{"compound": "the gas-phase abstraction Ru(cymene)(tmm) + OH → Ru(cyclo[C(CH(CH3)2)CHCHC(CH2)CHCH])(tmm) + H2O", "system": "cymene: p-cymene, tmm: trimethylenemethane", "method": "transition-state theory with Eckart tunneling on PBE0-D3(BJ)//ωB97X-D3(BJ)", "remark": "not checked against measurements; overstated, as the saddle lies below the reactants", "log10 of the rate constant in cm³ molecule⁻¹ s⁻¹ (100 °C, high-pressure limit)": -9.3, "log10 of the rate constant in cm³ molecule⁻¹ s⁻¹ (200 °C, high-pressure limit)": -9.5, "log10 of the rate constant in cm³ molecule⁻¹ s⁻¹ (300 °C, high-pressure limit)": -10.0, "log10 of the rate constant in cm³ molecule⁻¹ s⁻¹ (400 °C, high-pressure limit)": -10.5}
{"compound": "alpha-alumina", "space_group": "R-3c, No. 167", "system": "Cu_{Al} center, charge +1, spin 1/2, about C1 symmetry, nucleus: O with 3 Al at 1.88 to 1.98 Å and 1 Cu at 1.99 Å, 1.99 Å from the atom with the most spin", "method": "PBEsol on HSE06 geometries", "isotropic ¹⁷O hyperfine coupling a [MHz]": -32.2, "axial ¹⁷O hyperfine coupling b (A∥ = a + 2b) [MHz]": -27.7, "quadrupole coupling eQVzz/h of ¹⁷O [MHz]": -3.99, "net spin on the atom (in its Voronoi cell) [electrons]": 0.165}
{"compound": "bare, unpassivated amorphous InGaZnO4", "system": "N atom (bonded to 2 C and Zr, and to In of the surface) of intact adsorbed Zr(NMe2)4, at a coverage of 0.86/nm²", "method": "HSE06 ΔSCF on r2SCAN+rVV10 geometries", "remark": "not checked against measurements; one small patch, and a learned potential made the glass; partly dissociated, with a bond stretched by over 18%", "core-level N 1s binding-energy shift (relative to N bonded to 2 C and Zr in gaseous Zr(NMe2)4) [eV]": 1.06}
{"compound": "the reactant complex of the gas-phase reaction HfI4 + Si(NH2)(OSiH3)3 → Hf(NH2)I3 + SiI(OSiH3)3", "system": "singlet; second reactant: a molecular model of an amino group on oxide; surface modeled: silicon oxynitride", "method": "ωB97X-D3(BJ)", "entropy at 298 K and 1 bar relative to the separated reactants [J/(mol K)]": -239.1, "Hf-O distance (additional bond between the two reactants) [Å]": 2.33, "Hf-O Mayer bond order (additional bond between the two reactants)": 0.29, "total Hirshfeld charge on the first reactant's atoms [e]": -0.22}
{"compound": "NH2NH adsorbed on Mo(110) already carrying 6.2 O adatoms per square nanometre", "system": "surface cell area 1.12 nm²", "method": "rev-vdW-DF2", "net Bader charge on the adsorbate [e]": -0.40, "work function change on adsorption [eV]": -0.80, "highest harmonic wavenumber of the adsorbate [cm-1]": 3362}
{"compound": "reaction Co(tmeda)Cl2(g) + 1/2 SiH2I2(g) → Co(s) + tmeda(g) + 1/2 SiCl2(g) + 1/2 I2(g) + HCl(g)", "system": "tmeda: tetramethylethylenediamine", "method": "rev-vdW-DF2", "remark": "this method missed its lab check, putting depositions too far uphill", "electronic reaction energy [eV]": 1.17, "reaction free energy with each gas at 1 bar (200 °C) [eV]": 0.06, "reaction free energy with each gas at 1 bar (300 °C) [eV]": -0.14, "reaction free energy with each gas at 1 bar (400 °C) [eV]": -0.34}
{"compound": "the gas-phase silylation AlF3 + SiHCl3 → Al(SiCl3)F2 + HF", "method": "PBE0-D3(BJ)//ωB97X-D3(BJ)", "remark": "not checked against measurements; the saddle lies below the separated products", "activation enthalpy at 298 K (from separated reactants, singlet path) [kJ/mol]": 147.0}
{"compound": "Pd substituting for one Ru atom at a depth of 2.1 Å in Ru(0001)", "method": "RPBE on rescaled rev-vdW-DF2 geometries", "remark": "the same calculation in rev-vdW-DF2 missed its lab check on pure metals", "substitution energy (Pd taken from solid Pd, Ru returned to solid Ru) [eV]": 0.79, "segregation energy (from the like site 4.2 Å deep, negative if this site is favored) [eV]": 0.32}